Simulation summary

With DFT (PBE), we obtain for Al₃AsGa₂Sb₄ in Imm2 an atomic volume of 29 Å3/atom.